Computed values

DFT (r2SCAN) run on Ruddlesden–Popper Sr3Fe2O5F2 finished: total magnetic moment per atom = 0.00 Bohr magnetons per atom
r2SCAN+rVV10 run on Bi2WTe5 (P21/m) finished: total magnetic moment per atom = 0.00 Bohr magnetons per atom
DFT (r2SCAN) run on tetragonal niobium beryllium silicide Nb4BeSi (P4/mcc) finished: total magnetic moment per atom = 0.00 Bohr magnetons per atom
DFT (r2SCAN) run on tetragonal zirconium iron phosphide ZrFe4P2 (P42/mnm) finished: total magnetic moment per atom = 1.34 Bohr magnetons per atom
r2SCAN+rVV10 run on orthorhombic WO3(N2O4) (Imm2) finished: total magnetic moment per atom = 0.00 Bohr magnetons per atom
DFT (r2SCAN) run on monoclinic vanadium manganese carbide V4Mn2C5 (C2/m) finished: total magnetic moment per atom = 0.00 Bohr magnetons per atom
DFT (r2SCAN) run on Ca2AlVO6 (Cc) finished: total magnetic moment per atom = 0.00 Bohr magnetons per atom
r2SCAN+U run on orthorhombic Ti2GeO5 (Pca21) finished: total magnetic moment per atom = 0.00 Bohr magnetons per atom